Relaxed structures from a DFT study of a free-standing (001) film of 6 cation layers cut from antipolar orthorhombic (Pbca) ZrO2; indexed on a 10.1 × 5.3 × 5.1 Å cell, bare, doped with 2 N for O and 1 O vacancy per 53 Å² cell

They can include metastable forms, forms that only their symmetry keeps from distorting, and reference structures, such as a clean host or a free molecule. Many lattices were held, and may come from another functional. Learned potentials proposed many of the starting structures, and made any amorphous part.

A film (2 N, 45 O and 24 Zr atoms), relaxed in r2SCAN+rVV10:
71
Lattice="5.2627 0 0 0 10.0684 0 0 0 29.2" pbc="T T F"
O 4.21 0.053 7.011
O 1.585 5.108 7.019
O 1.85 2.002 7.727
O 4.48 3.164 7.711
Zr 5.254 1.397 8.162
Zr 2.629 3.767 8.168
Zr 0.416 6.133 8.247
Zr 3.045 9.094 8.24
O 1.974 7.278 8.775
O 4.607 7.947 8.765
O 3.981 5.32 9.316
O 1.34 9.911 9.294
O 3.893 0.326 9.52
O 1.266 4.837 9.536
O 0.559 2.155 10.214
O 3.199 3.016 10.217
Zr 2.381 1.238 10.724
Zr 5.017 3.933 10.743
Zr 2.521 6.267 10.685
Zr 5.149 8.952 10.674
O 0.695 7.192 11.303
O 3.313 8.038 11.272
O 1.274 9.889 11.938
O 4.009 0.29 11.971
O 1.388 4.875 12
O 3.907 5.347 11.98
O 1.974 2.15 12.677
O 4.609 3.026 12.697
Zr 0.153 1.215 13.249
Zr 2.824 8.952 13.211
Zr 2.799 3.93 13.27
Zr 0.227 6.266 13.251
O 4.643 8.042 13.754
O 2.004 7.191 13.871
O 3.886 0.253 14.514
O 1.28 4.851 14.539
O 1.359 9.905 14.464
O 3.999 5.337 14.553
O 0.631 2.172 15.161
O 3.302 2.957 15.214
Zr 5.084 3.96 15.715
Zr 5.116 8.89 15.702
Zr 2.421 1.192 15.771
Zr 2.389 6.22 15.914
O 0.561 7.067 16.251
O 3.319 7.957 16.306
O 1.321 9.77 16.976
O 4.076 0.235 17.083
O 1.233 4.707 17.119
O 3.836 5.031 17.194
O 1.891 2.097 17.597
Zr 2.892 8.935 18.235
Zr 0.356 0.908 18.488
Zr 2.613 3.811 18.486
Zr 0.071 5.961 18.538
O 1.933 6.992 18.531
O 4.399 2.676 18.739
O 4.318 7.632 19.107
N 1.464 9.562 19.578
O 4.078 0.08 19.738
O 1.25 4.698 19.73
N 3.878 5.002 19.961
O 1.327 2.097 20.166
Zr 2.698 6.673 20.445
Zr 4.966 3.343 20.586
Zr 0.023 8.732 20.991
Zr 2.479 0.654 21.094
O 0.839 6.918 21.116
O 3.38 8.261 21.545
O 3.76 2.213 21.63
O 1.013 9.977 22.189

A film (2 N, 45 O and 24 Zr atoms), relaxed in r2SCAN+rVV10:
71
Lattice="5.2627 0 0 0 10.0684 0 0 0 29.1" pbc="T T F"
O 4.2 0.002 6.999
O 1.574 5.058 7.009
O 1.839 1.948 7.709
O 4.471 3.114 7.702
Zr 5.244 1.345 8.15
Zr 2.617 3.712 8.156
Zr 0.406 6.081 8.236
Zr 3.032 9.046 8.227
O 1.959 7.229 8.771
O 4.593 7.896 8.756
O 3.969 5.271 9.307
O 1.329 9.86 9.283
O 3.881 0.274 9.508
O 1.255 4.787 9.527
O 0.548 2.104 10.198
O 3.184 2.962 10.196
Zr 2.369 1.184 10.715
Zr 5 3.88 10.729
Zr 2.507 6.212 10.678
Zr 5.136 8.897 10.662
O 0.688 7.146 11.309
O 3.307 7.979 11.274
O 1.258 9.837 11.93
O 3.992 0.232 11.956
O 1.373 4.825 12.001
O 3.895 5.299 11.973
O 1.962 2.099 12.664
O 4.585 2.971 12.653
Zr 0.132 1.173 13.229
Zr 2.813 8.899 13.203
Zr 2.791 3.879 13.264
Zr 0.215 6.216 13.252
O 4.621 7.983 13.781
O 1.991 7.148 13.888
O 3.87 0.201 14.495
O 3.995 5.292 14.547
O 1.339 9.854 14.463
O 1.266 4.812 14.56
O 0.598 2.145 15.104
O 3.303 2.918 15.166
Zr 2.391 1.174 15.725
Zr 5.062 3.932 15.743
Zr 5.104 8.874 15.713
Zr 2.388 6.177 15.911
O 0.564 7.059 16.288
O 3.318 7.932 16.373
O 1.297 9.766 17.012
O 4.044 0.253 17.059
O 1.212 4.727 17.166
O 3.801 5.034 17.161
O 1.807 2.147 17.449
Zr 2.893 8.959 18.233
Zr 0.333 1.029 18.455
Zr 5.257 6.006 18.476
Zr 2.478 3.759 18.61
O 1.856 7.143 18.627
O 4.344 2.709 18.696
O 4.328 7.697 19.114
O 1.429 9.653 19.565
O 4.032 0.141 19.706
O 1.188 4.895 19.78
N 3.826 5.038 19.913
N 1.41 2.266 20.002
Zr 2.637 6.679 20.472
Zr 4.986 3.406 20.553
Zr 5.24 8.791 21.022
Zr 2.471 0.876 21.061
O 0.851 7.056 21.292
O 3.373 8.284 21.525
O 3.824 2.275 21.676
O 0.982 0.069 22.101

A film (2 N, 45 O and 24 Zr atoms), relaxed in r2SCAN+rVV10:
71
Lattice="5.2627 0 0 0 10.0684 0 0 0 29.1" pbc="T T F"
O 4.198 0.002 7.006
O 1.573 5.058 7.016
O 1.837 1.95 7.71
O 4.468 3.115 7.708
Zr 5.243 1.347 8.155
Zr 2.615 3.712 8.162
Zr 0.405 6.082 8.243
Zr 3.032 9.047 8.236
O 1.958 7.229 8.779
O 4.594 7.897 8.761
O 3.969 5.271 9.313
O 1.329 9.861 9.29
O 3.881 0.275 9.516
O 1.255 4.788 9.533
O 0.55 2.106 10.199
O 3.184 2.963 10.204
Zr 2.367 1.185 10.721
Zr 5.002 3.879 10.735
Zr 2.506 6.211 10.686
Zr 5.137 8.897 10.668
O 0.689 7.148 11.321
O 3.306 7.981 11.273
O 1.256 9.838 11.938
O 3.993 0.232 11.965
O 1.373 4.823 12.004
O 3.897 5.298 11.979
O 1.957 2.095 12.673
O 4.587 2.964 12.658
Zr 0.131 1.17 13.245
Zr 2.81 8.897 13.2
Zr 2.792 3.874 13.266
Zr 0.215 6.211 13.263
O 4.612 7.973 13.792
O 2.001 7.139 13.886
O 3.868 0.184 14.503
O 1.341 9.844 14.475
O 1.26 4.791 14.557
O 3.992 5.281 14.553
O 0.593 2.127 15.137
O 3.3 2.903 15.158
Zr 2.403 1.165 15.738
Zr 5.105 8.864 15.721
Zr 5.055 3.921 15.758
Zr 2.382 6.162 15.901
O 0.58 7.057 16.243
O 3.361 7.869 16.489
O 1.309 9.74 17.031
O 4.06 0.228 17.055
O 1.187 4.74 17.162
O 3.759 5.01 17.16
O 1.862 2.123 17.474
Zr 2.914 8.963 18.296
Zr 0.347 1.014 18.426
Zr 5.193 6.001 18.502
Zr 2.474 3.783 18.605
O 4.418 2.724 18.653
O 1.689 7.244 18.675
O 4.154 7.637 19.383
O 4.107 0.176 19.644
O 1.495 9.739 19.619
N 1.175 4.948 19.826
N 3.807 4.986 19.892
O 1.428 2.271 19.959
Zr 2.432 6.516 20.409
Zr 5.008 3.436 20.52
Zr 5.261 8.951 21.124
Zr 2.622 0.771 21.218
O 0.984 7.28 21.548
O 3.766 2.374 21.652
O 3.442 9.077 21.855
O 0.908 0.344 22.094

A film (2 N, 45 O and 24 Zr atoms), relaxed in r2SCAN+rVV10:
71
Lattice="5.2627 0 0 0 10.0684 0 0 0 29.1" pbc="T T F"
O 4.241 0.149 7.005
O 1.606 5.23 7.009
O 1.871 2.108 7.671
O 4.499 3.274 7.694
Zr 0.022 1.511 8.142
Zr 2.645 3.869 8.149
Zr 0.433 6.246 8.236
Zr 3.07 9.213 8.24
O 1.98 7.4 8.799
O 4.615 8.055 8.795
O 4.001 5.433 9.292
O 1.374 10.022 9.303
O 3.922 0.439 9.519
O 1.29 4.958 9.523
O 0.601 2.27 10.154
O 3.219 3.123 10.183
Zr 2.408 1.345 10.729
Zr 5.041 4.031 10.711
Zr 2.54 6.381 10.681
Zr 5.177 9.077 10.685
O 0.747 7.353 11.385
O 3.372 8.113 11.354
O 4.06 0.372 11.981
O 1.403 5.009 11.988
O 3.942 5.459 11.951
O 1.309 10 11.968
O 1.984 2.271 12.613
O 4.651 3.112 12.609
Zr 2.842 4.035 13.22
Zr 2.847 9.042 13.248
Zr 0.209 1.345 13.276
Zr 0.245 6.35 13.268
O 1.947 7.329 14.019
O 4.55 8.037 14.036
O 3.951 0.383 14.465
O 4.029 5.422 14.534
O 1.423 9.979 14.525
O 1.275 4.943 14.56
O 3.314 3.023 14.951
O 0.698 2.256 15.224
Zr 2.597 1.304 15.794
Zr 5.045 3.976 15.766
Zr 5.145 9.071 15.794
Zr 2.429 6.155 15.942
O 1.118 7.632 16.739
N 3.759 10.001 16.948
O 3.736 5.016 17.033
O 1.124 0.254 17.092
O 3.785 7.473 17.148
N 1.145 4.922 17.247
O 3.656 2.46 17.393
Zr 2.374 8.925 18.114
Zr 5.152 6.322 18.293
Zr 4.776 1.021 18.497
Zr 2.556 3.849 18.476
O 1.113 2.355 19.077
O 4.153 4.862 19.397
O 1.672 7.29 19.35
O 3.461 9.902 19.529
O 0.874 9.806 19.554
O 3.795 2.298 20.105
O 1.616 4.706 20.16
O 4.399 7.282 20.205
Zr 2.111 1.089 20.706
Zr 0.001 3.584 20.878
Zr 3.045 5.936 21.016
Zr 0.801 8.226 21.023
O 1.141 2.367 21.858
O 1.781 9.686 21.948
O 4.191 4.748 22.059
O 1.726 6.893 22.095

A film (2 N, 45 O and 24 Zr atoms), relaxed in r2SCAN+rVV10:
71
Lattice="5.2627 0 0 0 10.0684 0 0 0 29.1" pbc="T T F"
O 4.122 0.081 6.991
O 1.492 5.152 7.004
O 1.752 2.037 7.682
O 4.384 3.2 7.684
Zr 5.163 1.434 8.138
Zr 2.532 3.796 8.145
Zr 0.317 6.165 8.231
Zr 2.951 9.132 8.219
O 1.865 7.317 8.784
O 4.502 7.978 8.762
O 3.882 5.355 9.299
O 1.252 9.947 9.278
O 3.8 0.358 9.497
O 1.166 4.872 9.521
O 0.473 2.19 10.18
O 3.101 3.044 10.175
Zr 2.297 1.267 10.712
Zr 4.913 3.957 10.725
Zr 2.414 6.291 10.674
Zr 5.061 8.992 10.659
O 0.622 7.259 11.35
O 3.243 8.039 11.308
O 3.935 0.302 11.941
O 1.189 9.925 11.93
O 1.278 4.917 11.993
O 3.804 5.383 11.965
O 1.887 2.184 12.644
O 4.496 3.043 12.631
Zr 0.079 1.276 13.228
Zr 2.727 8.953 13.2
Zr 2.697 3.975 13.263
Zr 0.11 6.29 13.261
O 4.476 8.013 13.923
O 1.836 7.27 13.988
O 3.795 0.306 14.42
O 3.9 5.351 14.543
O 1.28 9.916 14.481
O 1.149 4.928 14.561
O 0.547 2.235 15.131
O 3.148 3.033 15.11
Zr 2.396 1.232 15.645
Zr 4.93 9.064 15.817
Zr 4.967 3.96 15.852
Zr 2.39 6.188 15.875
O 3.341 7.874 16.515
O 0.779 7.557 16.936
O 1.044 0.217 17.025
N 3.711 0.237 16.982
O 3.88 5.388 17.12
N 1.291 4.825 17.217
O 4.202 2.8 17.529
Zr 2.37 9.024 18.031
Zr 2.718 3.883 18.421
Zr 4.895 1.071 18.522
Zr 0.289 6.131 18.499
O 1.45 2.331 19.033
O 1.945 7.38 19.379
O 4.234 4.813 19.489
O 3.546 9.886 19.5
O 0.982 9.863 19.557
O 1.582 4.919 19.985
O 4.123 2.189 20.255
O 4.632 7.247 20.293
Zr 2.306 1.135 20.703
Zr 0.148 3.638 20.948
Zr 3.19 5.983 21.011
Zr 0.984 8.302 21.03
O 1.551 2.617 21.805
O 1.815 9.815 21.995
O 4.308 4.782 22.102
O 1.919 6.968 22.109

A film (2 N, 45 O and 24 Zr atoms), relaxed in r2SCAN+rVV10:
71
Lattice="5.2627 0 0 0 10.0684 0 0 0 29.1" pbc="T T F"
O 4.32 0.046 7.003
O 1.693 5.118 7.005
O 1.954 2.003 7.69
O 4.581 3.166 7.692
Zr 0.099 1.402 8.145
Zr 2.73 3.766 8.152
Zr 0.516 6.137 8.228
Zr 3.149 9.104 8.236
O 2.064 7.29 8.783
O 4.702 7.948 8.776
O 4.086 5.324 9.289
O 1.448 9.916 9.296
O 3.997 0.334 9.514
O 1.372 4.849 9.517
O 0.676 2.165 10.166
O 3.305 3.021 10.205
Zr 2.482 1.245 10.726
Zr 5.131 3.934 10.721
Zr 2.624 6.272 10.672
Zr 0 8.964 10.671
O 3.44 8.026 11.308
O 0.825 7.235 11.363
O 4.026 5.352 11.946
O 4.146 0.284 11.967
O 1.493 4.903 11.974
O 1.384 9.896 11.954
O 2.052 2.16 12.633
O 4.75 3.016 12.655
Zr 2.915 3.924 13.228
Zr 2.94 8.928 13.219
Zr 0.269 1.222 13.265
Zr 0.324 6.242 13.268
O 4.66 7.963 13.909
O 2.044 7.234 14.005
O 4.046 0.256 14.458
O 1.339 4.79 14.509
O 4.07 5.328 14.518
O 1.531 9.915 14.493
O 3.38 2.87 14.98
O 0.726 2.062 15.458
Zr 5.126 3.874 15.704
Zr 0.071 8.957 15.702
Zr 2.713 1.138 15.855
Zr 2.461 6.031 15.966
O 0.715 7.181 16.421
O 3.797 4.77 17.019
N 3.948 9.795 16.96
O 1.333 10.017 17.107
N 1.177 4.756 17.199
O 3.382 7.234 17.397
O 3.438 2.232 17.599
Zr 5.085 0.982 18.242
Zr 5.158 6.128 18.193
Zr 2.692 8.921 18.506
Zr 2.469 3.808 18.552
O 0.993 7.652 19.136
O 0.82 2.563 19.221
O 3.653 5.251 19.449
O 1.296 0.059 19.603
O 3.964 0.127 19.619
O 0.979 5.107 19.913
O 3.519 7.874 20.25
O 3.261 2.826 20.45
Zr 0.099 8.832 20.804
Zr 2.31 6.389 20.91
Zr 1.624 1.65 20.997
Zr 4.663 4.17 21.054
O 0.892 7.347 21.85
O 0.69 0.201 22.021
O 0.684 3.026 21.997
O 3.497 5.341 22.097

A film (2 N, 45 O and 24 Zr atoms), relaxed in r2SCAN+rVV10:
71
Lattice="5.2627 0 0 0 10.0684 0 0 0 29" pbc="T T F"
O 1.578 4.972 7.033
O 4.204 9.966 7.019
O 1.838 1.852 7.712
O 4.474 3.017 7.696
Zr 5.246 1.251 8.164
Zr 2.625 3.612 8.164
Zr 3.035 8.945 8.246
Zr 0.412 5.981 8.269
O 1.961 7.131 8.815
O 4.592 7.794 8.788
O 3.975 5.17 9.332
O 1.336 9.759 9.301
O 3.889 0.165 9.531
O 1.263 4.682 9.554
O 0.554 1.998 10.204
O 3.198 2.85 10.173
Zr 2.375 1.089 10.725
Zr 5.002 3.776 10.746
Zr 2.509 6.106 10.715
Zr 5.137 8.795 10.683
O 0.689 7.05 11.346
O 3.327 7.854 11.343
O 3.993 0.107 11.989
O 1.386 4.728 12.042
O 3.903 5.187 11.997
O 1.268 9.724 11.955
O 1.97 2.008 12.636
O 4.564 2.841 12.621
Zr 0.154 1.079 13.215
Zr 2.812 8.817 13.248
Zr 2.82 3.769 13.312
Zr 0.206 6.121 13.272
O 1.964 7.072 13.943
O 4.59 7.881 13.935
O 1.354 9.776 14.532
O 3.832 0.166 14.558
O 1.294 4.714 14.595
O 4.062 5.176 14.559
O 0.598 2.082 14.976
O 3.304 2.815 15.225
Zr 2.301 1.177 15.789
Zr 4.983 8.968 15.817
Zr 5.184 3.81 15.891
Zr 2.466 6.044 15.867
O 1.161 7.592 16.627
N 3.78 7.507 16.773
O 3.68 4.776 17.071
O 0.995 10.048 17.089
O 3.703 0.145 17.181
N 1.087 5.099 17.243
O 1.205 2.511 17.342
Zr 2.425 8.642 18.005
Zr 5.02 6.473 18.104
Zr 2.295 3.944 18.533
Zr 0.083 1.225 18.585
O 3.691 2.393 18.837
O 1.095 7.62 19.279
O 1.753 0.041 19.447
O 4.02 5.069 19.473
O 3.722 7.755 19.484
O 1.122 2.581 19.954
O 1.539 5.045 20.205
O 4.459 0.272 20.291
Zr 2.797 1.453 20.76
Zr 2.803 6.529 20.819
Zr 0.738 9.082 20.934
Zr 5.011 4.228 20.986
O 3.815 2.852 21.709
O 1.644 7.63 21.932
O 1.689 0.377 21.981
O 4.259 5.764 21.952

A film (2 N, 45 O and 24 Zr atoms), relaxed in r2SCAN+rVV10:
71
Lattice="5.2627 0 0 0 10.0684 0 0 0 29.4" pbc="T T F"
O 1.655 4.359 7.024
O 4.365 9.397 7.52
O 4.51 2.605 7.744
O 1.973 1.294 7.976
Zr 0.493 5.523 8.028
Zr 2.721 3.179 8.322
O 1.663 7.075 8.401
Zr 0.028 0.909 8.464
Zr 2.826 8.865 8.661
O 4.022 5.008 9.074
O 1.334 4.604 9.573
O 1.241 9.614 9.801
O 3.854 0.16 9.872
O 3.715 7.667 10.05
O 0.612 2.023 10.284
O 3.236 2.838 10.349
Zr 2.515 6.025 10.59
Zr 5.067 3.748 10.927
Zr 2.349 1.15 11.117
Zr 5.05 8.853 11.216
O 1.103 7.23 11.349
O 3.908 5.285 11.884
O 1.357 4.793 12.102
O 3.861 0.217 12.298
O 1.183 9.884 12.413
O 4.592 2.945 12.79
O 1.949 2.155 12.894
O 4.336 7.872 12.955
Zr 0.242 6.177 13.325
Zr 2.837 3.981 13.509
Zr 0.072 1.235 13.726
Zr 2.741 9.069 13.673
O 1.775 7.322 14.159
N 4.029 5.423 14.629
O 1.326 4.861 14.72
N 3.942 0.135 14.907
O 1.331 9.951 14.956
O 3.373 2.949 15.348
O 0.708 2.26 15.462
Zr 5.068 4.074 16.005
Zr 2.505 6.296 15.985
Zr 2.484 1.261 16.135
Zr 5.133 9.096 16.309
O 0.673 7.247 16.657
O 3.308 8.076 16.669
O 1.397 4.925 17.312
O 3.909 5.372 17.3
O 4.001 0.399 17.51
O 1.29 10.024 17.477
O 1.962 2.269 18.05
O 4.591 3.074 18.005
Zr 0.279 6.337 18.55
Zr 2.784 4.015 18.627
Zr 0.148 1.391 18.741
Zr 2.908 9.021 18.691
O 4.761 8.143 19.091
O 2.08 7.253 19.153
O 4.028 5.453 19.787
O 1.419 9.957 19.886
O 1.311 4.946 19.996
O 3.973 0.358 20.133
O 3.349 2.984 20.535
O 0.714 2.338 20.626
Zr 4.876 4.155 21.081
Zr 2.272 1.171 21.162
Zr 2.641 6.482 21.17
Zr 0.055 8.871 21.201
O 3.441 8.246 21.569
O 0.802 7.09 21.661
O 3.691 5.144 22.315
O 1.088 0.137 22.376

A film (2 N, 45 O and 24 Zr atoms), relaxed in r2SCAN+rVV10:
71
Lattice="5.2627 0 0 0 10.0684 0 0 0 29.4" pbc="T T F"
O 1.703 4.37 7.017
O 4.405 9.407 7.552
O 4.573 2.622 7.767
O 2.021 1.322 8.011
Zr 0.532 5.522 8.026
Zr 2.778 3.206 8.32
O 1.713 7.068 8.416
Zr 0.078 0.917 8.493
Zr 2.868 8.859 8.689
O 4.045 5.039 9.056
O 1.361 4.591 9.568
O 1.28 9.615 9.8
O 3.902 0.161 9.908
O 3.728 7.686 10.109
O 0.648 2.012 10.329
O 3.28 2.861 10.355
Zr 2.538 6.023 10.588
Zr 5.108 3.75 10.951
Zr 2.414 1.158 11.112
O 1.098 7.217 11.332
Zr 5.087 8.864 11.256
O 3.954 5.322 11.883
O 1.408 4.804 12.098
O 3.928 0.263 12.363
O 1.278 9.877 12.379
O 4.631 2.993 12.811
O 1.967 2.181 12.886
O 4.441 7.94 13.049
Zr 0.273 6.193 13.316
Zr 2.88 4.009 13.521
Zr 0.198 1.25 13.715
Zr 2.728 9.096 13.727
O 1.849 7.313 14.108
N 4.06 5.443 14.631
O 1.354 4.9 14.722
O 3.988 0.221 14.925
N 1.372 10.006 14.965
O 3.391 2.974 15.35
O 0.724 2.33 15.464
Zr 5.091 4.113 16.005
Zr 2.555 6.329 15.971
Zr 2.466 1.307 16.16
Zr 5.246 9.125 16.292
O 3.354 8.14 16.548
O 0.728 7.283 16.661
O 1.429 4.956 17.313
O 3.943 5.424 17.307
O 4.042 0.431 17.482
O 1.32 10.052 17.525
O 4.606 3.108 18.015
O 1.963 2.306 18.061
Zr 2.811 4.05 18.626
Zr 0.322 6.363 18.553
Zr 2.953 9.063 18.674
Zr 0.155 1.422 18.753
O 2.129 7.289 19.133
O 4.79 8.168 19.077
O 4.063 5.48 19.788
O 1.458 9.979 19.898
O 1.346 4.976 19.997
O 4.002 0.382 20.122
O 3.377 3.009 20.541
O 0.738 2.363 20.645
Zr 4.906 4.183 21.084
Zr 2.295 1.195 21.17
Zr 2.683 6.517 21.161
Zr 0.087 8.897 21.201
O 0.835 7.115 21.642
O 3.474 8.28 21.578
O 3.723 5.181 22.314
O 1.11 0.16 22.383

A film (2 N, 45 O and 24 Zr atoms), relaxed in r2SCAN+rVV10:
71
Lattice="5.2627 0 0 0 10.0684 0 0 0 29.3" pbc="T T F"
O 1.68 4.367 6.982
O 4.35 9.417 7.457
O 4.531 2.616 7.732
O 1.965 1.335 7.969
Zr 0.494 5.501 7.991
Zr 2.735 3.187 8.29
O 1.646 7.056 8.338
Zr 0.02 0.89 8.44
Zr 2.829 8.827 8.603
O 4.037 4.979 9.091
O 1.341 4.586 9.535
O 1.253 9.598 9.72
O 3.839 0.12 9.828
O 3.737 7.617 9.95
O 0.573 1.993 10.293
O 3.219 2.82 10.332
Zr 2.539 6.005 10.559
Zr 5.056 3.738 10.888
Zr 2.335 1.096 11.01
Zr 5.014 8.799 11.225
O 1.117 7.198 11.322
O 3.877 5.239 11.885
O 1.338 4.769 12.05
O 3.869 0.296 12.248
O 1.205 9.885 12.33
O 4.579 2.974 12.814
O 1.927 2.16 12.862
N 4.323 7.875 12.939
Zr 0.251 6.245 13.232
Zr 2.771 3.914 13.429
Zr 0.061 1.205 13.625
Zr 2.766 9.082 13.603
O 1.794 7.304 14.13
O 4.01 5.403 14.583
O 1.287 4.874 14.679
N 3.904 0.207 14.864
O 1.291 9.954 14.896
O 0.66 2.262 15.428
O 3.3 3.026 15.351
Zr 2.421 6.334 15.939
Zr 5.051 4.039 15.961
Zr 2.443 1.273 16.074
Zr 5.093 9.133 16.221
O 0.638 7.261 16.595
O 3.277 8.092 16.605
O 3.868 5.388 17.208
O 1.348 4.94 17.26
O 1.251 10.037 17.416
O 3.965 0.413 17.457
O 4.571 3.096 17.948
O 1.927 2.28 18.01
Zr 0.231 6.349 18.494
Zr 2.749 4.029 18.558
Zr 2.873 9.036 18.628
Zr 0.111 1.397 18.686
O 4.718 8.151 19.044
O 2.04 7.264 19.081
O 3.985 5.461 19.718
O 1.38 9.968 19.827
O 1.269 4.957 19.932
O 3.936 0.369 20.078
O 3.31 2.997 20.468
O 0.671 2.348 20.577
Zr 4.838 4.165 21.017
Zr 2.23 1.182 21.104
Zr 2.601 6.493 21.104
Zr 0.01 8.882 21.144
O 3.397 8.257 21.515
O 0.761 7.099 21.595
O 3.651 5.157 22.249
O 1.05 0.146 22.318

A film (2 N, 45 O and 24 Zr atoms), relaxed in r2SCAN+rVV10:
71
Lattice="5.2627 0 0 0 10.0684 0 0 0 29.4" pbc="T T F"
O 1.548 5.175 7.009
O 4.191 0.134 7.098
O 1.823 2.069 7.764
O 4.449 3.224 7.85
Zr 2.569 3.85 8.197
Zr 0.36 6.218 8.221
Zr 5.244 1.457 8.252
Zr 3.014 9.197 8.326
O 1.92 7.375 8.746
O 4.547 8.025 8.851
O 3.918 5.4 9.271
O 1.31 9.995 9.399
O 1.199 4.927 9.49
O 3.862 0.425 9.629
O 0.533 2.235 10.284
O 3.134 3.119 10.352
Zr 2.493 6.431 10.644
Zr 4.974 4.017 10.713
Zr 5.098 9.063 10.786
Zr 2.345 1.304 10.855
O 0.678 7.31 11.324
O 3.291 8.128 11.355
O 1.328 4.986 11.867
O 3.876 5.437 11.907
O 3.987 0.362 12.148
O 1.246 9.96 12.06
O 1.919 2.223 12.741
O 4.557 3.087 12.963
Zr 2.685 4.067 13.106
Zr 0.186 6.312 13.231
Zr 2.789 9.101 13.408
Zr 0.179 1.243 13.457
O 1.946 7.295 13.89
O 4.531 8.003 14.025
N 1.284 4.935 14.427
O 3.926 5.267 14.463
N 1.325 9.913 14.697
O 3.878 0.371 14.796
O 0.782 2.248 15.327
Zr 5.167 4.025 15.632
Zr 2.462 6.229 15.686
Zr 5.131 8.96 15.867
Zr 2.325 1.086 16.111
O 3.447 2.862 16.298
O 0.68 7.158 16.503
O 3.27 7.987 16.557
O 1.37 4.784 17.01
O 3.987 5.244 17.024
O 1.258 9.76 17.353
O 3.988 0.228 17.493
O 1.566 2.102 18.048
Zr 2.833 3.755 18.109
Zr 0.252 6.111 18.291
Zr 2.838 8.705 18.429
Zr 0.122 0.902 18.822
O 2.031 6.961 19.038
O 4.662 7.827 19.035
O 4.2 2.58 19.263
O 4.032 5.118 19.475
O 1.389 4.504 19.59
O 1.321 9.536 19.844
O 3.905 10.014 20.343
Zr 5.062 3.738 20.687
Zr 2.599 5.879 20.888
O 0.956 1.95 20.96
Zr 5.163 8.176 21.077
Zr 2.143 0.41 21.371
O 0.658 6.297 21.366
O 3.359 7.589 21.611
O 3.533 4.3 21.831
O 0.968 9.338 22.391

A film (2 N, 45 O and 24 Zr atoms), relaxed in r2SCAN+rVV10:
71
Lattice="5.2627 0 0 0 10.0684 0 0 0 29.3" pbc="T T F"
O 1.673 4.375 6.98
O 4.346 9.431 7.487
O 4.53 2.621 7.746
O 1.96 1.337 7.976
Zr 0.489 5.512 7.984
Zr 2.729 3.194 8.29
O 1.644 7.065 8.354
Zr 0.019 0.902 8.467
Zr 2.819 8.846 8.626
O 4.033 4.986 9.076
O 1.333 4.594 9.53
O 1.251 9.62 9.748
O 3.838 0.128 9.866
O 3.725 7.632 9.966
O 0.572 2.005 10.316
O 3.209 2.826 10.33
Zr 2.5 6.033 10.558
Zr 5.042 3.764 10.866
Zr 2.338 1.113 11.042
Zr 4.996 8.807 11.249
O 1.1 7.225 11.31
O 3.869 5.261 11.858
O 1.321 4.781 12.056
O 3.859 0.319 12.309
O 1.202 9.87 12.356
O 4.552 2.975 12.785
O 1.881 2.149 12.891
N 4.283 7.895 12.961
Zr 0.168 6.199 13.277
Zr 2.788 3.993 13.448
Zr 0.098 1.278 13.6
Zr 2.715 9.031 13.615
O 1.701 7.333 14.157
N 3.963 5.396 14.608
O 1.275 4.848 14.697
O 3.893 0.175 14.869
O 1.282 9.973 14.916
O 3.303 2.931 15.33
O 0.621 2.241 15.436
Zr 2.462 6.276 15.916
Zr 5.009 4.072 15.96
Zr 2.391 1.302 16.113
Zr 5.126 9.057 16.225
O 3.27 8.102 16.546
O 0.635 7.253 16.654
O 1.345 4.914 17.278
O 3.862 5.376 17.272
O 3.955 0.379 17.417
O 1.222 9.995 17.429
O 1.9 2.25 17.993
O 4.529 3.059 17.977
Zr 0.239 6.313 18.525
Zr 2.733 4.011 18.583
Zr 2.863 9.003 18.612
Zr 0.075 1.36 18.687
O 2.045 7.24 19.109
O 4.697 8.116 19.051
O 3.978 5.428 19.752
O 1.37 9.932 19.826
O 1.265 4.924 19.962
O 3.915 0.333 20.056
O 3.289 2.96 20.496
O 0.654 2.308 20.571
Zr 4.826 4.123 21.038
Zr 2.214 1.148 21.103
Zr 2.608 6.47 21.133
Zr 0.003 8.849 21.151
O 0.76 7.073 21.602
O 3.4 8.232 21.559
O 1.032 0.118 22.32
O 3.652 5.124 22.275

A film (2 N, 45 O and 24 Zr atoms), relaxed in r2SCAN+rVV10:
71
Lattice="5.2627 0 0 0 10.0684 0 0 0 29.5" pbc="T T F"
O 3.87 2.822 7.032
O 3.674 9.824 7.02
O 1.258 4.907 7.115
Zr 4.627 1.281 7.981
O 1.229 1.956 8.022
Zr 2.38 3.541 8.093
Zr 2.883 8.701 8.431
Zr 0.247 5.807 8.519
O 4.567 7.609 8.85
O 1.863 6.919 9.071
O 1.392 9.629 9.444
O 3.843 4.923 9.48
O 3.667 2.381 9.607
O 3.964 9.989 9.56
O 1.181 4.433 9.724
Zr 0.061 8.6 10.658
Zr 2.466 5.882 10.914
Zr 2.749 0.999 10.954
Zr 4.909 3.53 10.987
O 0.946 1.966 11.272
O 3.355 7.573 11.463
O 0.721 6.909 11.56
O 4.183 9.781 11.948
O 1.493 9.68 12.05
O 3.956 4.959 12.205
N 3.788 2.295 12.343
O 1.366 4.555 12.274
Zr 0.101 0.975 13.088
Zr 2.844 8.607 13.286
Zr 0.203 5.943 13.517
Zr 2.753 3.737 13.663
O 1.476 2.122 14.059
O 1.933 7.034 14.138
O 4.586 7.716 14.11
O 3.84 0.052 14.445
O 1.242 9.718 14.562
O 3.894 5.152 14.801
N 1.205 4.712 14.963
O 3.741 2.645 15.297
Zr 2.391 1.073 15.641
Zr 5.076 8.826 15.828
Zr 2.402 6.111 16.041
Zr 5.044 3.916 16.246
O 3.282 7.962 16.605
O 0.652 7.177 16.731
O 1.096 2.331 16.761
O 4.018 0.278 17.042
O 1.337 9.899 17.099
O 3.904 5.32 17.41
O 1.351 4.881 17.668
O 4.143 2.894 18.171
Zr 0.186 1.256 18.266
Zr 2.853 9.032 18.355
Zr 0.164 6.382 18.616
Zr 2.71 4.053 18.935
O 1.975 7.343 19.161
O 4.59 8.129 19.176
O 1.461 2.479 19.538
O 1.348 9.993 19.586
O 3.947 0.517 19.685
O 3.856 5.529 19.932
O 1.167 5.163 20.428
Zr 2.38 1.259 20.857
Zr 5.16 9.221 21.007
O 3.546 3.057 21.107
Zr 2.471 6.962 21.174
Zr 4.705 4.621 21.481
O 3.224 8.849 21.521
O 0.675 7.53 21.74
O 0.832 0.701 21.972
O 3.537 5.779 22.48
